Computed values

According to HISS+SOC, a (010)-oriented surface of orthorhombic titanium tungsten niobium oxide (TiW$_{2}$NbO$_{8}$) (Cmmm, #65) (10.3 Å thick layer) has a work function of 5.0 eV.

According to DFT-PBEsol, a Cu$_{Pd}$ center in orthorhombic strontium palladium platinum oxide (SrPdPt$_{2}$O$_{6}$) (Cmmm, #65) (site fraction 1/4) has a substitution energy of 0.1 eV.